Calculated properties

- hexagonal BN, Mg_B, total magnetic moment 1 μB for q = 0 and 0 μB for q = -1: r²SCAN (remark: it has rearranged away from the named sites) ΔQ (0/-1) 2.37 amu^½ Å, maximum displacement of any atom between the q = 0 and q = -1 geometries 0.41 angstrom
- rutile SnO2 (P42/mnm), Fe on Sn's site, net spin 3 μB at charge +1 and 4 μB at charge 0: HSE ΔQ (+1/0) 1.45 amu^½ Å, maximum displacement of any atom between the q = +1 and q = 0 geometries 0.14 angstrom
- rhombohedral perovskite AlLaO₃, vanadium-on-Al substitution, total magnetic moment 1 μB for q = +1 and 2 μB for q = 0: r²SCAN ΔQ (+1/0) 2.68 amu^½ Å, maximum displacement of any atom between the q = +1 and q = 0 geometries 0.15 angstrom
- 2H-WSe₂, Re_W, total magnetic moment 1 μB for q = 0 and 0 μB for q = -1: HSE ΔQ (0/-1) 2.93 amu^½ Å, maximum displacement of any atom between the q = 0 and q = -1 geometries 0.14 angstrom
- 4H-SiC (P63mc), P on Si's site next to a vacancy of C, on the quasi-cubic site of C and the quasi-cubic site of Si, net spin 0 μB at charge +1 and 1 μB at charge 0, in a metastable form at charge +1: r²SCAN ΔQ (+1/0) 1.66 amu^½ Å, maximum displacement of any atom between the q = +1 and q = 0 geometries 0.19 angstrom
- an O vacancy near the interface of HfO2/SiO2 on Si(001) (model 2), 2.8 Å into the amorphous SiO2 from interface 3, the second interface of SiO2 with HfO2, at a site bonded to 2 Si: HSE (remark: one site in one model; one charge is only metastable; not converged with the cell's size; this method missed its lab check; includes rebonding) ΔQ (+2/0) 23.0 amu^½ Å
- anatase TiO₂, Co_Ti, net magnetization 3 μB (q = +2), 2 μB (q = +1), metastable geometry for q = +2: HSE (remark: the same atoms are lower as another defect) ΔQ (+2/+1) 2.30 amu^½ Å, maximum displacement of any atom between the q = +2 and q = +1 geometries 0.19 angstrom
- α-Al₂O₃ (R3̄c, rhombohedral), Ta_Al, total magnetic moment 3 μB for q = -1 and 2 μB for q = -2: HISS ΔQ (-1/-2) 6.48 amu^½ Å, maximum displacement of any atom between the q = -1 and q = -2 geometries 1.11 angstrom
- diamond cubic Si (Fd3̄m, cubic), Bi_Si–Sb_Si center, total magnetic moment 0 μB for q = +2 and 1 μB for q = +1: HISS (remark: the pair isn't bound at some charges) ΔQ (+2/+1) 1.25 amu^½ Å, maximum displacement of any atom between the q = +2 and q = +1 geometries 0.09 angstrom
- ZnGaInO₄ (P2/m, monoclinic), Sn_Ga–W_In center, cation-ordered structure, In site coordinated by 6 O, average distance 2.19 Å, total magnetic moment 1 μB for q = +3 and 2 μB for q = +2: HISS (remark: the same atoms are lower as another defect; the pair isn't bound at some charges) ΔQ (+3/+2) 2.71 amu^½ Å, maximum displacement of any atom between the q = +3 and q = +2 geometries 0.13 angstrom
- hexagonal La₂O₃, Co_La, total magnetic moment 2 μB for q = -2 and 1 μB for q = -3: DD-r2SCAN (remark: it has rearranged away from the named sites) ΔQ (-2/-3) 3.20 amu^½ Å, maximum displacement of any atom between the q = -2 and q = -3 geometries 0.25 angstrom
- O vacancy close to the Si(001)/Si₂N₂O interface, site in the amorphous Si₂N₂O film, 1.9 Å off interface 1, CN = 2 (Si): HSE (remark: one site in one model; one charge is only metastable; this method missed its lab check; includes rebonding) ΔQ (+1/0) 8.3 amu^½ Å
- zinc-blende ZnTe, Ge_Zn, total magnetic moment 1 μB for q = +1 and 0 μB for q = 0: r²SCAN ΔQ (+1/0) 2.89 amu^½ Å, maximum displacement of any atom between the q = +1 and q = 0 geometries 0.11 angstrom
- cubic GaAs, Rh_Ga, total magnetic moment 1 μB for q = +1 and 2 μB for q = 0: DD-r2SCAN (remark: the spin is unsure) ΔQ (+1/0) 2.28 amu^½ Å, maximum displacement of any atom between the q = +1 and q = 0 geometries 0.10 angstrom
- α-quartz SiO₂ (P3₂21, trigonal), C_O–Liᵢ center, total magnetic moment 0 μB for q = +3 and 1 μB for q = +2: DD-r2SCAN (remark: the same atoms are lower as another defect; one charge is never the lowest (negative U); the pair isn't bound at some charges; an unsure charge correction) ΔQ (+3/+2) 1.59 amu^½ Å, maximum displacement of any atom between the q = +3 and q = +2 geometries 0.14 angstrom
- monoclinic ZrO₂, Nb_Zr, total magnetic moment 0 μB for q = +1 and 1 μB for q = 0: HSE ΔQ (+1/0) 1.26 amu^½ Å, maximum displacement of any atom between the q = +1 and q = 0 geometries 0.11 angstrom
- ZrHfO₄ (Pc, monoclinic), S_O, O site, 2 Hf + 2 Zr neighbours at a mean 2.19 Å, net moment 1 μB at charge +5 and 0 μB at charge +4, metastable form at charge +5: DD-r2SCAN (remark: it has rearranged away from the named sites; one charge is never the lowest (negative U); an unsure charge correction; a lower structure may be missing) ΔQ (+5/+4) 2.72 amu^½ Å, maximum displacement of any atom between the q = +5 and q = +4 geometries 0.16 angstrom
- Zn replacing Al near the interface of an amorphous Al₂O₃ layer on amorphous In₃GaZn₂O₈, site in the amorphous Al₂O₃ film, 1.2 Å off interface 2, CN = 4 (O): HSE (remark: one site in one model; involves a charge at which the stack's own anions bond to each other; this method missed its lab check; includes rebonding) ΔQ (+1/-1) 12.4 amu^½ Å
- wurtzite GaN (P6₃mc, hexagonal), Taᵢ, total magnetic moment 0 μB for q = +3 and 1 μB for q = +2: r²SCAN (remark: the same atoms are lower as another defect) ΔQ (+3/+2) 3.61 amu^½ Å, maximum displacement of any atom between the q = +3 and q = +2 geometries 0.22 angstrom
- β-Si3N4 (P63/m), Mg on Si's site next to interstitial H, net spin 1 μB at charge -2 and 0 μB at charge -3: DD-r2SCAN (remark: one charge is never the lowest (negative U); it has rearranged away from the named sites; the pair isn't bound at some charges) ΔQ (-2/-3) 3.06 amu^½ Å, maximum displacement of any atom between the q = -2 and q = -3 geometries 0.74 angstrom
- wurtzite AlN, v_Al–v_N center, total magnetic moment 0 μB for q = 0 and 1 μB for q = -1: HSE ΔQ (0/-1) 3.20 amu^½ Å, maximum displacement of any atom between the q = 0 and q = -1 geometries 0.43 angstrom
- beta-Ga₂O₃, Sr_Ga, Ga site type: 6 × O at mean 2.00 Å, spin polarization 1 μB at q = +2 and 2 μB at q = +1: HISS (remark: the same atoms are lower as another defect; the spin is unsure; may be a broken-symmetry spin state) ΔQ (+2/+1) 2.64 amu^½ Å, maximum displacement of any atom between the q = +2 and q = +1 geometries 0.19 angstrom
- cubic AlAs, Al_As, total magnetic moment 2 μB for q = 0 and 1 μB for q = -1: DD-r2SCAN ΔQ (0/-1) 2.72 amu^½ Å, maximum displacement of any atom between the q = 0 and q = -1 geometries 0.20 angstrom
- near-interfacial O_i defect in an a-HfO₂/a-In₂O₃ stack, z = 1.4 Å into a-In₂O₃ (z = 0 at interface 1), bonding neighbors: q = +2, 2 In + 1 O, and q = -2, 4 In: HSE (remark: one site in one model; the glass itself may hold the carrier; includes a wider rearrangement of the stack; the defect moves or rebonds away from this site; not converged with the cell's size; its depth differs with its charge; this method missed its lab check; includes rebonding) ΔQ (+2/0) 34.6 amu^½ Å
- cubic Sc₂O₃, v_O, total magnetic moment 0 μB for q = +2 and 1 μB for q = +1: HSE ΔQ (+2/+1) 2.03 amu^½ Å, maximum displacement of any atom between the q = +2 and q = +1 geometries 0.15 angstrom
- C_i near the SiO₂/4H-SiC(11̄00) interface, 1.0 Å from interface 2 in the amorphous SiO₂ layer, with 1 C and 3 Si nearest neighbors at charge +2 versus 1 C and 2 Si at charge -2: HSE (remark: one site in one model; one charge is only metastable; includes a wider rearrangement of the stack; the defect moves or rebonds away from this site; not converged with the cell's size; its depth differs with its charge; this method missed its lab check; includes rebonding) ΔQ (0/-2) 16.5 amu^½ Å
- zinc-blende ZnS (F4̄3m, cubic), Hᵢ, total magnetic moment 0 μB for q = +1 and 1 μB for q = 0: HSE (remark: one charge is never the lowest (negative U)) ΔQ (+1/0) 7.70 amu^½ Å, maximum displacement of any atom between the q = +1 and q = 0 geometries 2.27 angstrom
- cubic In₂O₃, Mo_In–v_In center, first In site 6-coordinate by O, mean 2.18 Å, second In site 6-coordinate by O, mean 2.19 Å, spin-only moments 1 μB (charge +1) and 0 μB (charge 0): r²SCAN (remark: one charge is never the lowest (negative U)) ΔQ (+1/0) 2.48 amu^½ Å, maximum displacement of any atom between the q = +1 and q = 0 geometries 0.16 angstrom
- N vacancy close to the Si(111)/Si₃N₄ interface, site in the amorphous Si₃N₄ film, 2.4 Å off interface 1, CN = 3 (Si): HSE (remark: one site in one model; one charge is only metastable; the defect moves or rebonds away from this site; this method missed its lab check; includes rebonding) ΔQ (0/-1) 9.3 amu^½ Å
- S on O's site near the interface of amorphous HfO2 on monolayer MoS2, 5.5 Å into the amorphous HfO2 from interface 2, at a site bonded to 3 Hf: HSE06+D3(BJ) (remark: one site in one model; not converged with the cell's size; its depth differs with its charge; this method missed its lab check; includes rebonding) ΔQ (+4/+2) 18.2 amu^½ Å
- MgO (Fm-3m), Pb on Mg's site, net spin 0 μB at charge +2 and 1 μB at charge +1: r²SCAN ΔQ (+2/+1) 1.14 amu^½ Å, maximum displacement of any atom between the q = +2 and q = +1 geometries 0.11 angstrom
- zinc-blende GaP, Pd_Ga, total magnetic moment 1 μB for q = -2 and 0 μB for q = -3: HSE ΔQ (-2/-3) 2.19 amu^½ Å, maximum displacement of any atom between the q = -2 and q = -3 geometries 0.09 angstrom